DFT results

- amorphous GaZnO_x (Ga/Zn = 2/1), O atom (bonded to 2 Ga and 1 Zn; 2.44 Å from the defect) at interstitial H (charge -1; as H on metal; nearest metals Ga at 1.6 Å, Ga at 1.9 Å, Ga at 2.6 Å, Zn at 2.7 Å and Zn at 3.2 Å): DFT (r2SCAN) (remark: not checked against measurements; a learned potential made the glass; usually not the lowest form at this charge; without the cell's charged background, about 0.2 eV higher per unit of positive charge; with the core hole its sign may differ) initial-state O 1s binding-energy shift (relative to its element's mean in the defect-free film) 0.29 eV, initial-state O 1s binding-energy shift (relative to the same atom without the defect) 0.04 eV
- Al grown pseudomorphically on Ag(110): DFT (PBEsol) (remark: the same calculation in r2SCAN+rVV10 missed its lab check on wetting) energy per atom to add monolayer 1 from the unstrained bulk metal (negative if it wets) -0.23 eV, energy per atom to add monolayer 2 from the unstrained bulk metal 0.03 eV, energy per atom to add monolayer 3 from the unstrained bulk metal -0.11 eV, change in surface energy from the first monolayer, against the bulk metal -0.32 J/m², binding energy per atom of the first monolayer against free atoms (positive if bound) 4.04 eV, energy per atom to bury the first monolayer under the substrate's top layer -0.06 eV
- the reaction COH* → OH* + C* on Si-terminated C54-TiSi2(111): harmonic transition-state theory on RPBE//rev-vdW-DF2 (remark: the surface itself rearranges) log10 of the backward rate constant in s⁻¹ (300 °C, per site at unit coverages) -2.2
- gaseous TaBr4, name: tantalum tetrabromide: PBE0-D3(BJ)//ωB97X-D3(BJ) (remark: not checked against measurements) vertical ionization energy 7.18 eV, adiabatic ionization energy 6.88 eV, vertical electron affinity 1.83 eV, adiabatic electron affinity 2.06 eV, anion vertical detachment energy 2.39 eV
- gas-phase reaction BCl3(OMe2) → BCl3 + Me2O: CCSD(T)//PBE0-D3(BJ) bond dissociation enthalpy at 298 K 56.5 kJ/mol
- gaseous H2SO4, name: sulfuric acid: ωB97M-V//ωB97X-D3(BJ) O 2p share of the extra electron's orbital in the fragmented anion 54 %, S 3p share of the extra electron's orbital in the fragmented anion 19 %, S 3s share of the extra electron's orbital in the fragmented anion 16 %, share of the extra electron's orbital in the fragmented anion that lies outside the free atoms' occupied shells 11 %, root-mean-square radius of the extra electron's orbital in the fragmented anion 1.6 Å
- bare Ru(0001) following oxygen adsorption, 7.9 × 10¹⁴ cm⁻² O added, removal of one surface atom as RuO4(g), 0.76 nm² cell: RPBE//r2SCAN+rVV10 (remark: not checked against measurements; an upper bound) removal energy (at the easiest site found, with any ligands taken from the surface) 6.68 eV
- non-crystalline In–Ga–Zn oxide with [In]:[Ga]:[Zn] = 1:1:4, Zn atom (bonded to 4 O; 2.49 Å from the defect) at interstitial H (charge +1; as a hydroxyl; nearest metals Zn at 2.5 Å, Zn at 2.5 Å, Zn at 2.6 Å, Zn at 2.7 Å and Ga at 3.2 Å): LAK on r2SCAN geometries (remark: such values missed their lab check; a learned potential made the glass; the sign means little, as η is near 1) quadrupole coupling C_Q of ⁶⁷Zn -16.4 MHz